Computed values

With rev-vdW-DF2, we obtain for a 2-atom rhodium nucleus on the surface of monolayer MoTe$_2$ (before reaction with the surface) (remark: the same calculation in r2SCAN+rVV10 missed its lab check; an atom lies within the surface; a much lower form may have been missed) an energy of the heaped or upright form less the flat-lying form of -1.43 eV. Calculations on Co6 cluster adsorbed on clean TiC(100) (before reaction with the surface) with r2SCAN+rVV10 (remark: this method missed its lab check) yield an energy of the heaped or upright form less the flat-lying form of 0.40 eV. With rev-vdW-DF2, we obtain for a 5-atom Ag cluster on monolayer WSe2 (unreacted with the surface) (remark: the same calculation in r2SCAN+rVV10 missed its lab check; the flat form isn't level) an energy of the heaped or upright form less the flat-lying form of 0.04 eV. Calculations on Au_6 cluster on the bare buckled-dimer Ge(100) surface in its p(2×2) cell (before reaction with the surface) with rev-vdW-DF2 (remark: the same calculation in r2SCAN+rVV10 missed its lab check; rests on an intact structure that is metastable against reacting with the surface) yield an energy of the heaped or upright form less the flat-lying form of 0.70 eV. With GGA-PBEsol, we obtain for Ta4 cluster adsorbed on clean TaC(100) (before reaction with the surface) (remark: the same calculation in r2SCAN+rVV10 missed its lab check) an energy of the heaped or upright form less the flat-lying form of 3.38 eV. With RPBE, we obtain for a 6-atom Au cluster on bare WC(0001), ending in W (unreacted with the surface) (remark: the same calculation in r2SCAN+rVV10 missed its lab check; a larger cell may hold a lower, longer shape) an energy of the heaped or upright form less the flat-lying form of 0.35 eV. With rev-vdW-DF2, we obtain for a 4-atom aluminum nucleus on the surface of monolayer WS$_2$ (before reaction with the surface) (remark: the same calculation in r2SCAN+rVV10 missed its lab check) an energy of the heaped or upright form less the flat-lying form of 0.68 eV. Calculations on Co3 cluster adsorbed on clean NiAl(110) (before reaction with the surface) with r2SCAN+rVV10 (remark: this method missed its lab check) yield an energy of the heaped or upright form less the flat-lying form of 1.46 eV. With GGA-PBEsol, we obtain for 3-atom Au cluster on the Ru(0001) surface (before reaction with the surface) (remark: the same calculation in r2SCAN+rVV10 missed its lab check) an energy of the heaped or upright form less the flat-lying form of 1.13 eV. With GGA-PBEsol, we obtain for a supported Au cluster of 2 atoms on α-SiO$_2$(101) (cristobalite) with 4.9 single SiOH/nm² (before reaction with the surface) (remark: the same calculation in r2SCAN+rVV10 missed its lab check; may include a change of the surface itself; the flat form isn't level) an energy of the heaped or upright form less the flat-lying form of -0.31 eV. With r2SCAN+rVV10, we obtain for a cluster of 2 Mo atoms on a single layer of 1T-PtSe$_2$ (before reaction with the surface) (remark: this method missed its lab check; rests on an intact structure that is metastable against reacting with the surface) an energy of the heaped or upright form less the flat-lying form of 0.38 eV. Calculations on a cluster of 5 Co atoms on the clean Ti termination of TiN(111) (before reaction with the surface) with RPBE (remark: the same calculation in r2SCAN+rVV10 missed its lab check; the slab's magnetism may be an artefact) yield an energy of the heaped or upright form less the flat-lying form of 1.52 eV.